DFT results

Q: What does rVV10 give for a nanosheet of Nb<sub>2</sub>TiSnS<sub>8</sub> (C2) (1 layer)?
A: The calculated E<sub>gap</sub> is 0.00 eV.

Task: estimate the DFT-HSE06 result for the (100) face of ordered Cd<sub>0.4</sub>Zn<sub>0.6</sub>S<sub>0.2</sub>Se<sub>0.8</sub> (C2) (13.7 Å film).
Answer: calculated E<sub>gap</sub> 1.78 eV

Q: What does optPBE-vdW give for a (010)-cut slab of InTi<sub>2</sub>Hf<sub>3</sub> (about 13 Å thick ({110} on the underlying tetragonal axes))?
A: The calculated E<sub>gap</sub> is 0.00 eV.

Task: estimate the DFT-HSE06 result for the (11-20) face of CuNiIrBa (R3m) (6.3 Å film).
Answer: calculated E<sub>gap</sub> 0.00 eV